Simulation summary

r2SCAN+D3(BJ)-ATM predicts that Y2ScCu3 (101) (space group P4/mmm) (film 12.7 angstroms in thickness) has a specific surface energy of 1.73 J m⁻². HSE06 gives Sr2ZnAsBi (space group Cmc2_1) a computed widest DOS gap near the Fermi level E_F of 0.616 eV and a computed occupied-unoccupied gap of 0.616 eV. r2SCAN gives Co2PdNi2 (110) (space group I4/mmm) (film 5.4 angstroms in thickness) a vacuum work function of 4.76 eV. PBEsol gives BaPtZn (11-20) (space group P6_3/mmc) (film 6.6 angstroms in thickness) a near-Fermi-level density of states (DOS, window half-width ≈ 0.2 eV) of 0.425 states/eV per atom. r2SCAN+SOC gives Te-site Br (Br_Te) (site 1 of 2) in La8PtAs3Te4 (space group R-3m) (1 out of 8) (remark: doubtful: it includes the strain energy of another functional's geometry) a substitutional energy of 0.15 eV. MVS predicts that Sn2HgS3 (space group I4/mmm) has a near-Fermi-level density of states (DOS, window half-width ≈ 0.2 eV) of 0.236 states/eV per atom. PET-OMat-S (machine-learned potential) gives a neutral Al antisite on the La site (Al_La) in LaMnAl3 (space group Pm-3m) (relative to the pure elements, supercell of 40 atoms) a formation energy of 3.10 eV. LDA gives CaRhZn (010) (space group Pnma) (film 4.4 angstroms in thickness) a near-Fermi-level density of states (DOS, window half-width ≈ 0.2 eV) of 0.473 states/eV per atom.